At the r2SCAN+rVV10 level, polar orthorhombic (Pca21) HfO2 with La on 6.25% of the cation sites and compensating vacancies on 1.56% of the O sites ((001) film at +1% biaxial strain, one quasi-random Hf30La2O63 cell, single domain, axis 1 the long one and 3 along the polarization as counted from fluorite) shows a clamped-ion piezoelectric constant e33 of 0.56 C/m², an internal-strain part of the piezoelectric stress constant e33 of -2.30 C/m² and a clamped-ion C33 of 427 GPa.
According to HISS, Al_Hf in baddeleyite-type hafnia (spin state with total moment 1 μB for defect charge 0 and 0 μB for defect charge -1) (remark: the same atoms are lower as another defect; such values missed their lab check) has a vertical transition energy for radiative electron capture, initial charge state 0 of 3.55 eV.
At the ωB97M-V//ωB97X-D3(BJ) level, the reaction TaFCl(g) + e⁻ → TaCl⁺(g) + F(g) + 2e⁻ (remark: not checked against measurements; a ground state's spin is unsure) shows a thermodynamic threshold (T = 0 K) of 14.06 eV.
At the ωB97M-V/SMD//B3LYP-D4 level, the first intermediate in the aqueous oxidation of the Ge-Si bond of GeH2(SiH3)-SiH3 (a cluster model of SiGe) by H2O2 with NH3 (3 further explicit waters, etchant at 1 mol/L, its parts already together, multistep oxidation; at this point: with the bond whole) shows a Ge-Si Wiberg bond order (bond to the leaving group) of 0.90, a net atomic charge of the germanium centre from intrinsic atomic orbitals of -0.01 e and a leaving Si atom charge (IAO) of 0.58 e.
At the r2SCAN+rVV10//rev-vdW-DF2 level, *AlHF → *AlF + *H over W(110) (remark: this method puts whole depositions too far uphill) shows a ΔE of reaction with adsorbates at infinite separation of -0.21 eV.
According to ωB97M-V//ωB97X-D3(BJ), the gas-phase dissociation tBu-dad⁻ → (CH3)3CNCHCHN⁻ + tBu (parent molecule: 1,4-di-tert-butyl-1,4-diazabutadiene) (remark: not checked against measurements) has a dissociation energy (T = 0 K) of 2.34 eV.
According to LAK + Landauer transport, the HCP Ti(0001)–FCC Rh(111) contact (stacking from bottom to top, 13:16 coincidence cell, strain ≤ 0.8%, close-packed rows rotated by 14° from one crystal to the next) (remark: the same calculation in r2SCAN missed its lab check; an idealized interface; may not be converged) has a specific resistance of 2.83 fΩ m², an average electron reflection coefficient, incident from the bottom Ti of 59.9 %, a mean electron reflection probability for incidence from the upper Rh of 88.3 % and a conductance per area from the Landauer formula of 0.2618 ×10¹⁵ S/m².
At the hybrid DFT (HSE06) level, Zr_Mg in magnesium oxide (MgO) (lowest-energy configuration for each charge state) (remark: not checked against measurements) shows a (+/0) thermodynamic transition level above the valence band edge of 5.86 eV, a pressure coefficient of the (+1/0) charge transition level with respect to the valence band edge of 6 meV/GPa and a shift per unit pressure of the (+1/0) trap depth measured from the conduction band edge, E_C − E_T of 58 meV/GPa.